Q: What does HSE06-D3(BJ)//r2SCAN+rVV10 with a ωB97M-V cluster correction give for the etch step (*NH)(*O)2SiF + H2O(g) → (*NH)(*O)SiF(OH) + *OH (H2O breaking the Si-O back bond; NH in place of one of the site's O neighbours) on α-cristobalite SiO2(101) with 4.9 single silanols per nm² (1.63 nm² cell) (remark: not checked against measurements)?
A: The pre-reaction adsorption energy (negative = favorable) is -0.65 eV and the ΔE (separated reactants → product) is 0.02 eV.

Task: estimate the optB88-vdW//rev-vdW-DF2 result for the surface reaction AlBrCl<sub>2</sub>_ads → AlBrCl_ads + Cl_ads on Al<sub>3</sub>Sc(111), Al/Sc termination (remark: the same calculation in rev-vdW-DF2 missed its lab check).
Answer: forward barrier E<sub>a</sub>,fwd, referenced to the adsorbed reactant 0.20 eV and saddle-point energy with respect to the gaseous reactant -1.80 eV

Task: estimate the r2SCAN-D4//ωB97X-D3(BJ) result for gaseous GeF4 (name: germanium tetrafluoride) (remark: this method's mean absolute error is over its lab check's limit).
Answer: ionization energy without geometry relaxation 14.57 eV

Q: What does r2SCAN + one-dimensional multiphonon theory with HSE06 coupling give for W on In's site next to interstitial H in InGaZnO4 (P2/m) (with its cations ordered, on the In site with 6 O neighbours at a mean 2.19 Å, net spin 1 μB at charge +3 and 2 μB at charge +2) (remark: the pair isn't bound at some charges; the repulsion is overstated; such values missed their lab check badly, and real capture can be far faster)?
A: The direct nonradiative multiphonon hole capture cross section at T = 300 K, initial charge state +2 is 2.4e-24 cm².

Q: What does DD-PBE0 give for interstitial H<sub>2</sub> in a-InGaZnO with In:Ga:Zn = 1:1:4 (Fermi level at the conduction band minimum, against H2 gas) (remark: a learned potential made the glass; not checked against measurements)?
A: The std. dev. of E<sub>form</sub> among sites neighboring voids where H<sub>2</sub> does not dissociate (charge 0) is 0.13 eV.

Q: What does r2SCAN+rVV10 give for the 180° domain wall on (21-30) in wurtzite MgTe (an IDB* with a kink every 2½ cells, whose step moves those kinks)?
A: The ⟨d(Mg)⟩ in the domain interior is 2.789 Å, the average magnesium bond length at the domain wall is 2.788 Å and the mean bond length of Mg at the moving wall's transition state is 2.782 Å.

Q: What does r2SCAN+rVV10 give for Hf<sub>0.5</sub>Zr<sub>0.5</sub>O<sub>2</sub> in the tetragonal P42/nmc phase with 6.25% cerium substitution on the cation sublattice (clamped to the polar phase's (001) plane at 0% biaxial strain, in its own lowest orientation, one quasi-random Hf15Zr15Ce2O64 cell)?
A: The mean q<sub>B</sub>(Ce) is 2.42 e, the mean q<sub>B</sub>(Hf) is 2.73 e, the mean q<sub>B</sub>(Zr) is 2.70 e and the mean q<sub>B</sub>(O) is -1.35 e.

Task: estimate the HSE06 on r2SCAN geometries result for an In atom (bonded to 5 O; 3.08 Å from the defect) at an O vacancy holding two H (charge 0; as two H on metals; the missing O was bonded to 3 In and 1 Ga; nearest metals In at 2.2 Å, In at 2.2 Å, In at 2.2 Å, Ga at 2.3 Å and In at 3.1 Å) in amorphous In-Ga-Zn oxide (In:Ga:Zn = 4:1:1) (remark: such values missed their lab check, which had only other elements; a learned potential made the glass).
Answer: ¹¹⁵In quadrupole coupling C_Q (eQV_zz/h) -122 MHz

Q: What does DFT-r2SCAN give for F replacing O in the TaN(001) / a-Al<sub>2</sub>O<sub>3</sub> / TaN(001) stack with 4.8 O atoms per nm² in excess (2.1 Å from the electrode's outer plane at interface 1, at a site bonded to 2 Al + 1 Ta, 8.0×10¹³ per cm²) (remark: one site in one model; only its sign was checked against measurements)?
A: The shift in electron barrier height (positive if the EWF increases) is -0.16 eV.

Task: estimate the RPBE-D3//r2SCAN+rVV10 result for HF on an initially clean (110) surface of InAs (coverage 0.64 per nm², intact) (remark: the same calculation in r2SCAN+rVV10 missed its lab check).
Answer: adsorption energy E<sub>ads</sub> (negative = exothermic) -0.41 eV

Q: What does PBEsol on r2SCAN+rVV10 geometries give for substitutional Y on the Hf site with a paired O vacancy at the 180° domain boundary on the (010) plane in polar Pca2₁ Hf<sub>0.5</sub>Zr<sub>0.5</sub>O<sub>2</sub> (with the tetragonal pattern reversed and the polar layers in register, which is locally Pbca, cations ordered in planes that alternate along c, charge +1, defect at (0, 0, 0) and (0.25, -0.25, 0.25) of the non-polar parent's cell, 3-fold O site, one defect per 53 Å² of wall) (remark: not checked against measurements; uncorrected for its images' field, which can attract the wall)?
A: The defect binding energy at the domain wall, where positive values favor binding is 0.033 eV and the defect energy offset between the two domains, magnitude is 0.000 eV.

Task: estimate the HISS result for an O vacancy near the interface of HfO2/SiO2 on Si0.75Ge0.25(001) strained to Si (0.1 Å into the amorphous SiO2 from interface 1, the upper (001) face of Si0.75Ge0.25 against SiO2, at a site bonded to 2 Si) (remark: one site in one model; the same calculation in HSE06 missed its lab check).
Answer: effective correlation energy U (negative for negative-U behavior), charge state -1 -1.58 eV